According to GGA-PBEsol, Co4NiCu5 (space group Cm) (ε_biax = -1.2% in the (100) plane) has a net magnetic moment μ of 0.64 μB per atom. According to BLYP, MgHf3N4 (space group Pm-3m) has a K0 of 233 GPa. According to MACE-MPA-0 (machine-learned potential), YNi4GaAl2 (space group R-3m) has a shear modulus (VRH average) of 43.62 GPa, a Young's modulus (Voigt–Reuss–Hill average) of 115.3 GPa, a single-crystal elastic constant C11 of 198.0 GPa, a single-crystal elastic constant C12 of 94.43 GPa, a single-crystal elastic constant C13 of 72.48 GPa and a single-crystal elastic constant C33 of 129.4 GPa. At the mBJ level, B7N3P3As (space group Imm2) shows a theoretical min. direct gap of 0.976 eV. At the rMS-RPBEl level, Ti2Pt3Rh3 (space group R-3m) (in the Ti2Zn3Rh3 lattice) shows a DOS near EF (about ±0.2 eV) of 0.497 states/eV per atom. At the GGA-PBEsol level, Cs2KYBr6 (space group Fm-3m) (+1.2% biaxial strain in the (001) plane) (remark: doubtful) shows a directionally averaged hole effective mass (harmonic mean) of 1.724 m_0. According to GGA-PBEsol, Ca2LaPt2PdGa3 (space group Amm2) (external pressure of 9 GPa) has a DOS near EF (about ±0.2 eV) of 0.531 states/eV per atom. At the r²SCAN level, MnFePt2Ni4 (space group Pmm2) shows a DOS near EF (about ±0.2 eV) of 0.479 states/eV per atom, a spin polarisation of the electronic states near the Fermi level of -40.06 % and a maximum local spin moment of 3.719 μB.